First-principles data

We ran transition-state theory on r2SCAN+rVV10 on triethylaluminium adsorbed on methylated amorphous SiO2 as a model for SiOCH, with 2.8 Si–CH3 nm⁻² and 1.4 OH nm⁻² (10 Pa gas pressure, 1.45 nm² cell) (remark: not checked against measurements; one patch of a glass that a learned potential made; the slab may have a lower form) and found that its log10 of the equilibrium fractional coverage by the intact molecule at 250 °C, ignoring reactions is -5.3.
When bis(tert-butylimido)bis(dimethylamido)molybdenum adsorbed on a full inhibitor layer of butylphosphonic acid (bound by BuPO3H2 → PC4H10O3* + ½ H2; 5.4 per nm²), less one molecule per cell, on clean W(110) (10 Pa gas pressure, 1.48 nm² cell) is calculated with transition-state theory on optB88-vdW//r2SCAN+rVV10 (remark: not checked against measurements; the reference layer relaxed to a lower form; with estimated vibrations), the log10 of the equilibrium fractional coverage by the intact molecule at 250 °C, ignoring reactions is -7.7.
We ran transition-state theory on optB88-vdW//r2SCAN+rVV10 on dimethylbis(methylcyclopentadienyl)hafnium adsorbed on a full inhibitor layer of acetic acid (bound by AcOH + NH2* → C2H3O2* + NH3; 4.3 per nm²), less one molecule per cell, on a-Si3N4 with 4.3 NH2/nm² and 4.3 NH/nm² (10 Pa gas pressure, 1.16 nm² cell) (remark: not checked against measurements; crowded by its periodic images; one patch of a glass that a learned potential made; the slab has a lower form; with estimated vibrations) and found that its log10 of the equilibrium fractional coverage by the intact molecule at 250 °C, ignoring reactions is -3.4.